crystal  system  theory  remark  result
Ge(111) surface with each topmost Ge atom bonded to one H atom  etch step (*Ge)3GeH + HF(g) → (*Ge)3GeF + H2(g) (HF replacing H), simulation box with 1.25 nm² in-plane area  transition-state theory on HSE06-D3(BJ)//r²SCAN+rVV10 with a CCSD(T) cluster correction  r2SCAN+rVV10 missed its lab check on barriers  log₁₀ of the barrier-crossing rate (s⁻¹ per free site) from the gas phase at 25 °C and 1 Torr -23.8; log₁₀ of the barrier-crossing rate (s⁻¹ per free site) from the gas phase at 250 °C and 1 Torr -12.0; log₁₀ of the barrier-crossing rate (s⁻¹ per free site) from the gas phase at 600 °C and 1 Torr -5.6
silicon (110) passivated with hydrogen except at the sites involved  reaction Si3H8(g) → Si3H7* + H* (dissociative adsorption) at two bonded surface atoms (bare Si and bare Si), simulation box cross-sectional area: 1.25 nm2  transition-state theory on rev-vdW-DF2//r²SCAN+rVV10  r2SCAN+rVV10 missed its lab check on barriers  log10 of the barrier-crossing rate in s⁻¹ per vacant site from the gas phase at 400 °C and 1 Torr 1.1; log10 of the barrier-crossing rate in s⁻¹ per vacant site from the gas phase at 600 °C and 1 Torr 0.9; log10 of the barrier-crossing rate in s⁻¹ per vacant site from the gas phase at 800 °C and 1 Torr 0.9; log10 of the barrier-crossing rate in s⁻¹ per vacant site from the gas phase at 1000 °C and 1 Torr 0.8; decadic logarithm of the unimolecular rate constant (s⁻¹) for reaction of the adsorbed complex at 400 °C 8.8; decadic logarithm of the unimolecular rate constant (s⁻¹) for reaction of the adsorbed complex at 600 °C 9.5
low-cristobalite SiO2(101) surface with 4.9 F per 100 Å²  etch step (*O)3SiF + COF2(g) → (*O)2SiF2 + *OCOF (COF2 breaking the Si-O back bond), simulation box with 1.63 nm² in-plane area  transition-state theory on rev-vdW-DF2//r²SCAN+rVV10  r2SCAN+rVV10 missed its lab check on barriers  log₁₀ of the barrier-crossing rate (s⁻¹ per free site) from the gas phase at 25 °C and 1 Torr -26.1; log₁₀ of the barrier-crossing rate (s⁻¹ per free site) from the gas phase at 250 °C and 1 Torr -14.6; log₁₀ of the barrier-crossing rate (s⁻¹ per free site) from the gas phase at 600 °C and 1 Torr -8.2; decadic logarithm of the barrier-crossing rate constant in s⁻¹ from the adsorbed state at 25 °C -19.1; decadic logarithm of the barrier-crossing rate constant in s⁻¹ from the adsorbed state at 250 °C -6.4; decadic logarithm of the barrier-crossing rate constant in s⁻¹ from the adsorbed state at 600 °C 0.4
H/Si(110) surface, H-covered everywhere but the reaction site  reaction SiHCl3(g) → SiHCl2* + Cl* (dissociative adsorption; SiHCl2 goes to the Ge atom and Cl to the Si atom) at two bonded surface atoms (bare Si and bare Ge), slab model with a 1.25 nm² lateral cell  transition-state theory on HSE06-D3(BJ)//r²SCAN+rVV10 with a CCSD(T) cluster correction  r2SCAN+rVV10 missed its lab check on barriers  log10 r (r in s⁻¹ per free site), from the gas phase at 1 Torr and 400 °C 0.7; log10 r (r in s⁻¹ per free site), from the gas phase at 1 Torr and 600 °C 0.8; log10 r (r in s⁻¹ per free site), from the gas phase at 1 Torr and 800 °C 0.9; log10 r (r in s⁻¹ per free site), from the gas phase at 1 Torr and 1000 °C 1.0; log k (base 10, s⁻¹) referenced to the adsorbed state, T = 400 °C 8.9; log k (base 10, s⁻¹) referenced to the adsorbed state, T = 600 °C 9.5
stepped H-terminated 4H-SiC(0001) surface with bilayer-high steps  reaction SiH2Cl2(g) + H* → SiH2Cl* + HCl(g) (exchange with a surface group; the two bonds swap partners) at a surface C atom at a step's edge, slab model with a 2.62 nm² lateral cell  transition-state theory on rev-vdW-DF2//r²SCAN+rVV10  not checked against measurements  log10 r (r in s⁻¹ per free site), from the gas phase at 1 Torr and 1100 °C -7.4; log10 r (r in s⁻¹ per free site), from the gas phase at 1 Torr and 1350 °C -5.6; log10 r (r in s⁻¹ per free site), from the gas phase at 1 Torr and 1600 °C -4.2
hydroxylated ZrO2 (monoclinic) (-111), 4.5 bridging OH/nm^2  reaction O-Zr(C5H5)(NMe2)2* + H2O → O-Zr(C5H5)(NMe2)(OH)* + HNMe2 (co-reactant's ligand exchange; following O-H* + ZrCp(NMe2)3 → O-Zr(C5H5)(NMe2)2* + HNMe2; the grafted Zr is bonded to two O of the surface), slab model with a 1.33 nm² lateral cell  transition-state theory on r²SCAN+rVV10  this method missed its lab check on barriers; a higher saddle may lie on the way; the barrier may be largely the molecule's release from another site  log10 r (r in s⁻¹ per free site), from the gas phase at 1 Torr and 300 °C -2.9; log10 r (r in s⁻¹ per free site), from the gas phase at 1 Torr and 400 °C -2.2; log k (base 10, s⁻¹) referenced to the adsorbed state, T = 100 °C -9.0; log k (base 10, s⁻¹) referenced to the adsorbed state, T = 200 °C -4.4; log k (base 10, s⁻¹) referenced to the adsorbed state, T = 300 °C -1.5; log k (base 10, s⁻¹) referenced to the adsorbed state, T = 400 °C 0.6
clean NiSi(010) (Pnma setting, b the shortest axis)  etch step NF3(g) → F (on 1 Si) + NF2 (on 1 Si) (NF3 breaking its N-F bond), periodic surface cell, 1.13 nm² in area  transition-state theory on RPBE//r²SCAN+rVV10  not checked against measurements; the surface is metastable, as it has a lower form  log10 r (r in s⁻¹ per free site) from the gas phase at 1 Torr, 250 °C -1.7; log10 r (r in s⁻¹ per free site) from the gas phase at 1 Torr, 600 °C 0.1
β-Si3N4(0001) with 6.0 NH2 and 6.0 NH per nm²  etch step (*N)2SiF2 + H2S(g) → (*N)SiF2(SH) + *NH (H2S breaking the Si-N back bond; once the site has reacted with 1 HF; the site also has a dative bond to *NH2), 1.50 nm² cell  transition-state theory on rev-vdW-DF2//r²SCAN+rVV10  r2SCAN+rVV10 missed its lab check on barriers  log₁₀ of the barrier-crossing rate (s⁻¹ per free site) from the gas phase at 25 °C and 1 Torr -39.5; log₁₀ of the barrier-crossing rate (s⁻¹ per free site) from the gas phase at 250 °C and 1 Torr -21.8; log₁₀ of the barrier-crossing rate (s⁻¹ per free site) from the gas phase at 600 °C and 1 Torr -12.3; decadic logarithm of the barrier-crossing rate constant in s⁻¹ from the adsorbed state at 25 °C -35.4; decadic logarithm of the barrier-crossing rate constant in s⁻¹ from the adsorbed state at 250 °C -15.4; decadic logarithm of the barrier-crossing rate constant in s⁻¹ from the adsorbed state at 600 °C -4.8
clean GaN(10-10)  reaction N2H4(g) → NH2* + NH2* (dissociative adsorption; NH2 goes to the Ga atom and NH2 to the N atom) at two top atoms that surface each other across a trough (bare Ga and bare N), 1.32 nm² cell  transition-state theory on r²SCAN+rVV10  this method missed its lab check on barriers  log10 r (r in s⁻¹ per free site), from the gas phase at 1 Torr and 700 °C 0.7; log10 r (r in s⁻¹ per free site), from the gas phase at 1 Torr and 900 °C 1.0; log10 r (r in s⁻¹ per free site), from the gas phase at 1 Torr and 1100 °C 1.3; log k (base 10, s⁻¹) referenced to the adsorbed state, T = 700 °C 2.1; log k (base 10, s⁻¹) referenced to the adsorbed state, T = 900 °C 4.3; log k (base 10, s⁻¹) referenced to the adsorbed state, T = 1100 °C 5.8
hydroxylated α-Al2O3(0001) with 15.3 bridging OH/nm²  reaction (O)2AlCl* + H2O → (O)2Al(OH)* + HCl (co-reactant's ligand exchange; following O-H* + AlCl3 → O-AlCl2* + HCl and then O-H* + O-AlCl2* → (O)2AlCl* + HCl; the grafted Al is bonded to two O and one OH of the surface), slab model with a 1.37 nm² lateral cell  transition-state theory on ωB97M-V//r²SCAN+rVV10  r2SCAN+rVV10 missed its lab check on barriers; the products lie above the transition state; the saddle may be that of another motion  log10 r (r in s⁻¹ per free site), from the gas phase at 1 Torr and 100 °C 2.3; log10 r (r in s⁻¹ per free site), from the gas phase at 1 Torr and 200 °C 2.2; log10 r (r in s⁻¹ per free site), from the gas phase at 1 Torr and 300 °C 2.2; log10 r (r in s⁻¹ per free site), from the gas phase at 1 Torr and 400 °C 2.2; log k (base 10, s⁻¹) referenced to the adsorbed state, T = 100 °C 4.7; log k (base 10, s⁻¹) referenced to the adsorbed state, T = 200 °C 6.3